DFT results

1. Y4MnFeZn2C2 (I4/mmm): HSEsol (remark: doubtful: the cell and its end members may not have kept one structure) ΔH_mix relative to Y2FeZnC (P4/mmm) and Y2MnZnC (P4/mmm) -67.30 meV/atom